[DFT (r2SCAN)] Fe3InSn2(30-31) surface (P6/mmm): work function = 4.3 eV
[DFT (r2SCAN)] sulvanite-type Cu3VTe4, temperature: 600, carriers: electrons, doping: 19: mobility of electrons at 600 K by AMSET along the second-best axis = 10 cm²/(V s), share of polar phonons in the pure crystal's scattering of electrons at 600 K = 85 %, rate at which polar phonons scatter electrons in the pure crystal at 600 K = 53.2 per ps, mobility with 10¹⁹ electrons per cm³ at 600 K by AMSET = 7 cm²/(V s), conductivity with 10¹⁹ electrons per cm³ at 600 K by AMSET = 11 S/cm, peak power factor with electrons at 600 K by AMSET along the best axis = 37.5 μW/(cm K²)
[r2SCAN+rVV10] SrZnBi2 (I4/mmm): magnetic moment = 0.0 μB/atom
[DFT (r2SCAN)] BaZn (Pnma): magnetic moment = 0.0 μB/atom
[Boltzmann equation in r2SCAN] GdTiSbO6 (P312) (remark: without scattering by spins): ratio of the best direction's lattice thermal conductivity to the worst's at 300 K by the Boltzmann equation in r2SCAN = 1.23, lattice thermal conductivity in r2SCAN at 300 K in the worst direction = 6.06 W/(m K), mean lattice thermal conductivity at 300 K by the Boltzmann equation in r2SCAN = 6.99 W/(m K)
[DFT (r2SCAN)] Al7C3N3 (P6_3mc): magnetic moment = 0.0 μB/atom
[r2SCAN0] zircon-type YPO4: magnetic moment = 0.0 μB/atom
[Meep, on r2SCAN] Mg2MnPd6 (P4_2/mnm): wire-grid extinction ratio at 365 nm = 23.3 dB, wire-grid transmittance at 365 nm = 66 %
[DFT (r2SCAN)] Fe8Ga (R-3): shear modulus = 77 GPa, Young's modulus = 199 GPa
[hybrid DFT (HSE06)] Ca3InN3 (P6_3/m): theoretical least direct gap = 1.80 eV, density = 3.83 g/cm³, energy above competing phases = 91 meV/atom
[DFT (r2SCAN)] Co2O3 (Pbcn): lattice thermal conductivity along a at 300 K by the Boltzmann equation in r2SCAN = 49.47 W/(m K), lattice thermal conductivity along b at 300 K by the Boltzmann equation in r2SCAN = 64.70 W/(m K), lattice thermal conductivity along c at 300 K by the Boltzmann equation in r2SCAN = 61.86 W/(m K), free path beyond which half of the heat is carried at 300 K by the Boltzmann equation in r2SCAN = 100.7 nm, mean lattice thermal conductivity with one isotope of each element at 300 K by the Boltzmann equation in r2SCAN = 58.79 W/(m K), share of the heat-carrying phonons' scattering that is by four-phonon collisions at 300 K by the Boltzmann equation in r2SCAN = 1.0 %
[vdW-DF3-opt2] BaOsB (P4/nmm): formation energy = -0.1 eV/atom
[optB86b-vdW] Ta3Mo5 (Immm): theoretical band gap = 0.0 eV
[DFT (r2SCAN)] LaAgSb2(103) surface (P4/nmm): work function = 4.0 eV
[DD-r2SCANH with spin-orbit coupling] K3SbSe4 (R3c): excess of the least direct gap over the band gap by DD-r2SCANH = 0.00 eV
[DFT (r2SCAN)] perovskite CaTcO3: depth of absorption at 30.4 nm by TDDFT = 10.9 nm, depth of absorption at 58.4 nm by TDDFT = 7.9 nm, reflectance at 30.4 nm by TDDFT = 2.34 %, reflectance at 58.4 nm by TDDFT = 7.8 %
[DFT (r2SCAN)] Ti8C5 (R-3m): formation energy = -0.8 eV/atom
[DFT (r2SCAN)] Sr3AsP (P2_1/c): lattice thermal conductivity along a at 300 K by the Boltzmann equation in r2SCAN = 1.54 W/(m K), lattice thermal conductivity along b at 300 K by the Boltzmann equation in r2SCAN = 1.15 W/(m K), lattice thermal conductivity along c at 300 K by the Boltzmann equation in r2SCAN = 1.49 W/(m K), free path beyond which half of the heat is carried at 300 K by the Boltzmann equation in r2SCAN = 23.0 nm, mean lattice thermal conductivity with one isotope of each element at 300 K by the Boltzmann equation in r2SCAN = 1.39 W/(m K), share of the heat-carrying phonons' scattering that is by four-phonon collisions at 300 K by the Boltzmann equation in r2SCAN = 7.3 %
[DFT (r2SCAN)] La4AuTe3 (Pm-3m): theoretical band gap = 0.0 eV
[DFT (r2SCAN)] LaNi4As2 (P4_2/mnm) (remark: the magnetic order is undecided): largest atomic moment = 0.14 μB, magnetisation = 0.06 T, size of the spin polarisation at Fermi level = 7 %, lead of parallel spins over the best other order = 1 meV per magnetic atom
[DFT (r2SCAN)] Ti6Si2B (P-62m): phonon-limited resistivity at 300 K along the best direction in r2SCAN = 13.04 μΩ cm
[r2SCAN+rVV10] cubic KClO4: bulk modulus = 22 GPa [experiment: KClO4 (Pnma): bulk modulus = 19.3 GPa]
[AMSET without the carriers' screening of phonons (r2SCAN's bands fitted to HSE06's, with spin-orbit coupling)] Cd2SiS4 (I-42m): mobility of electrons at 600 K by AMSET = 31 cm²/(V s), peak power factor with electrons at 600 K by AMSET = 2.6 μW/(cm K²), Seebeck coefficient with 10¹⁹ electrons per cm³ at 600 K by AMSET = -221 μV/K, peak figure of merit with electrons at 600 K for an assumed lattice = 0.13, mobility of electrons at 600 K by AMSET along the second-best axis = 32 cm²/(V s), rate at which polar phonons scatter electrons in the pure crystal at 600 K = 198.9 per ps
[DFT (r2SCAN)] Heusler Fe2TiSn: bulk modulus = 132 GPa